[the study of adsorption in BEEF-vdW (on RPBE's structures)] tetragonal Fe4Co5(110) surface [I4/mmm]: standard deviation of the oxygen adsorption energy over the BEEF-vdW ensemble = 0.21 eV
[the study of adsorption in BEEF-vdW (on RPBE's structures)] YTl2 [Cmmm], (131) surface, slab: large: standard deviation of the oxygen adsorption energy over the BEEF-vdW ensemble = 0.57 eV